Calculated properties

Compound  Symmetry  Case  Functional  Result
Ca3Ag2Au  Cmmm, No. 65  -  r²SCAN  interband part of Im ε(ω) at a photon energy of 0.5 eV 19; interband part of Im ε(ω) at a photon energy of 0.75 eV 5.1; interband part of Im ε(ω) at a photon energy of 1 eV 3.4; interband part of Im ε(ω) at a photon energy of 1.25 eV 5.2; interband part of Im ε(ω) at a photon energy of 1.5 eV 6.6; interband part of Im ε(ω) at a photon energy of 2 eV 7.5
Ti5MnCo6  Cmmm, No. 65  -  r²SCAN  mean Bader atomic volume of titanium 9.7 Å^3; mean Bader atomic volume of manganese 12.3 Å^3; mean Bader atomic volume of cobalt 16.0 Å^3
CrMnAs2  P-3m1  -  r²SCAN  real permittivity ε′ at 633 nm 2.4; imaginary part of the dielectric constant at a wavelength of 633 nm 15
Sb6O13  P2_1/m, No. 11  -  r²SCAN  average volume per atom 14.4 Å³/atom
La3Co4Si4  I-43m, No. 217  -  r²SCAN  density of states at the Fermi energy 0.42 per eV per atom
C10H8N2  P21/c  -  r2SCAN+rVV10  closest C–H contact distance 1.08 Å; closest C–N contact distance 1.17 Å; distance between nearest carbon atoms 1.39 Å
Sr2Rh4GeAs3  P-4m2, No. 115  -  r²SCAN  V_zz(Sr) -1.10 ×10²¹ V/m²; EFG asymmetry parameter η at the Sr site 0.71; magnitude of C_Q(Sr) 8.11 MHz; highest zero-field quadrupole resonance frequency of the Sr nuclei 1.29 MHz; V_zz(Ge) -10.5 ×10²¹ V/m²; EFG asymmetry parameter η at the Ge site 0.00
Pd6Cu2Sb  C2/m, No. 12  -  r²SCAN  average interband contribution to Im(ε) in the 800–2500 nm range 47
CaMn3V4O12  C2/m, No. 12  -  HSE06  calculated energy gap for one spin direction 4.61 eV
Sr3Cr2MoO9  P-3m1, No. 164  -  r2SCAN+U  V_zz(Cr) -0.008 ×10²¹ V/m²; EFG asymmetry parameter η at the Cr site 0.00; magnitude of C_Q(Cr) 0.029 MHz; highest zero-field quadrupole resonance frequency of the Cr nuclei 0.015 MHz; V_zz(Mo) 0.014 ×10²¹ V/m²; EFG asymmetry parameter η at the Mo site 0.00
In12Sn3Bi  P4/mmm, No. 123  -  r²SCAN  closest In–Bi contact distance 3.16 Å; distance between nearest indium atoms 3.16 Å; closest In–Sn contact distance 3.16 Å
FrMnSe2  C2/c, No. 15  -  r2SCAN+rVV10 shifted to the HSE06 gap  refractive index at 589 nm nearly normal to the bc plane 2.07; refractive index at 589 nm in a direction 12° from the b axis 2.70; n(589 nm) at 11° from c 2.82
Cs2UO2Br4  P2_1/c, No. 14  -  r2SCAN+rVV10 shifted to the HSE06 gap  threshold energy for direct absorption of 1 per micrometer 3.61 eV; calculated onset energy in excess of the band gap E_g 0.16 eV; threshold energy for direct absorption of 10 per micrometer 3.66 eV; linear absorption coefficient (direct transitions, 589 nm) 0.00 per μm; photovoltaic efficiency limit of a 0.5 μm film from direct optical transitions 0.9 %
NaCuMnSe2  P3m1  -  r2SCAN shifted to the HSE06 gap  RI at 589 nm (polarization ⊥ c) 2.78; RI at 589 nm (along c) 2.69
PtP2S6  C2, No. 5  -  r2SCAN+rVV10  hole DOS effective mass 3.7 m0; valence-band effective DOS at 300 K 1.8e+20 cm⁻³; energy separation between the two highest valence bands 0.06 eV
Ti6PtSn  Pm-3, No. 200  -  r²SCAN  bulk modulus B 142 GPa
Rb2SrV3F12  C2/m, No. 12  -  HSE06  calculated smallest direct gap 1.04 eV
C11H11N3O6S  Cc  -  r2SCAN+rVV10  effective mass of electrons at an angle of 18° to [101] 11 m0; electron effective mass along b 14 m0; effective mass of electrons at an angle of 6° to [10−1] 26 m0
β-Sr2SiO4  -  -  r²SCAN  r2SCAN band gap before spin-orbit correction 5.40 eV
In5Te6  C2/m  -  r2SCAN+rVV10  calculated E_g^SOC 0.00 eV
Ca3Ni3PdO8  R-3m, No. 166  -  r2SCAN+U  maximum spin moment within an atomic sphere 1.71 μ_B
NiRuAs  F-43m, No. 216  Mössbauer hyperfine parameters of 99Ru  r²SCAN  Ru Mössbauer isomer shift with respect to ruthenium metal -0.57 mm/s; nuclear quadrupole coupling constant of ruthenium 0.00 mm/s
AgRuCl6  R-3, No. 148  -  r²SCAN  effective hole mass parallel to the ab plane 4.0 m0; effective mass of holes in the c direction 7.0 m0
CaRh4In3  P4/mmm, No. 123  -  r²SCAN  shear modulus 68.7 GPa; Young's modulus (Y) 177 GPa; Poisson's coefficient ν 0.29; D_calc 9.72 g/cm^3; bulk modulus 140 GPa; universal anisotropy 0.05
PbCoPaO5  C2/c, No. 15  -  r2SCAN+U  average volume per atom 15.8 Å³/atom
Ba6As2N  P2_1/c, No. 14  -  r2SCAN+rVV10  magnitude of C_Q(N) 0.549 MHz; highest zero-field quadrupole resonance frequency of the N nuclei 0.543 MHz
Sc6Sn2B  Fm-3m  -  r²SCAN  electron occupation of the 2p subshell per boron atom 2.8; band center ε_2p − E_F of occupied B states -2.05 eV
LiGaAs2O7  C2, No. 5  -  r2SCAN shifted to the HSE06 gap  refractive index extrapolated to infinite wavelength 1.77; ε_inf 3.13; index of refraction at 589 nm 1.79; long-wavelength birefringence 0.046; birefringence at 589 nm 0.047; Abbe number 51
Ca2InBiN  P4/mmm, No. 123  -  r²SCAN  V_zz(Ca) -7.54 ×10²¹ V/m²; EFG asymmetry parameter η at the Ca site 0.01; magnitude of C_Q(Ca) 7.44 MHz; highest zero-field quadrupole resonance frequency of the Ca nuclei 1.59 MHz; V_zz(In) -15.7 ×10²¹ V/m²; EFG asymmetry parameter η at the In site 0.00
WFeSn  F-43m, No. 216  -  r²SCAN  density of states effective mass for electrons 0.48 m0; conduction band effective density of states N_c at 300 K 8.5e+18 cm⁻³; energy offset of the second conduction band from the first 0.83 eV; effective mass (holes) 1.0 m0; hole DOS effective mass 4.6 m0; valence-band effective DOS at 300 K 2.5e+20 cm⁻³
ordered Sr0.5Ca0.5Sn3  P-6m2, No. 187  Mössbauer hyperfine parameters of 119Sn  r²SCAN  average Mössbauer isomer shift (IS) referenced to CaSnO3 or SnO2 2.56 mm/s
Na4Pa3O10  I4/mmm, No. 139  -  r²SCAN  closest Pa–O contact distance 2.00 Å; closest Na–O contact distance 2.22 Å